1. CaSeO4 in I41/a, neutral O vacancy, 24-atom cell, from the pure elements: SevenNet-0 (machine-learned potential) defect formation energy 0.82 eV
2. BaAlBO3F2 in P63/m, neutral F vacancy, 48-atom cell, from the pure elements: SOGGA11 (remark: doubtful: it includes the strain energy of another functional's geometry) defect formation energy 5.87 eV
3. Sr2TaO4 in I4/mmm, neutral Ta interstitial, 35-atom cell, from the pure elements: PBEsol (remark: doubtful) defect formation energy 6.15 eV
4. Cr3 Nb2 Si1 in P63/mmc, neutral Cr vacancy (V_Cr), 36-site supercell, all Δμ = 0 relative to the elemental phases: r²SCAN defect formation energy 3.12 eV
5. As1 Ga2 N1 in R3m, neutral As vacancy (V_As), 28-site supercell, all Δμ = 0 relative to the elemental phases: r²SCAN defect formation energy 0.55 eV
6. LaIrGe2Si in I4mm, neutral Ge-on-Si antisite, 25-atom cell, from the pure elements: HSE06 (remark: doubtful: it includes the strain energy of another functional's geometry) defect formation energy 0.11 eV
7. Cu1 Pt2 Y1 in P4/mmm, neutral Y-on-Pt antisite (Y_Pt), 32-site supercell, all Δμ = 0 relative to the elemental phases: MACE-MPA-0 (machine-learned potential) defect formation energy 1.87 eV
8. Bi1 Li1 Sr1 in Pnma, neutral Bi self-interstitial (Bi_i), 24-site supercell, all Δμ = 0 relative to the elemental phases: r²SCAN defect formation energy 2.66 eV
9. Ac2 Mg1 O4 in I4/mmm, neutral O vacancy (V_O) (next to 2 Mg), 35-site supercell, all Δμ = 0 relative to the elemental phases: LDA (remark: doubtful: it includes the strain energy of another functional's geometry) defect formation energy 6.71 eV
10. N2 Zr3 in R-3c, neutral N self-interstitial (N_i), 30-atom cell, N-rich growth conditions: r²SCAN defect formation energy -3.47 eV
11. AlB2-type ytterbium diboride, neutral Yb vacancy (V_Yb), 54-atom cell, B-rich growth conditions: OFR2 (remark: doubtful: it includes the strain energy of another functional's geometry) defect formation energy 2.30 eV
12. HfV8W3 in P3m1, neutral W vacancy (next to 3 Hf, 12 V and 1 W), 36-atom cell, from the pure elements: r²SCAN defect formation energy 6.16 eV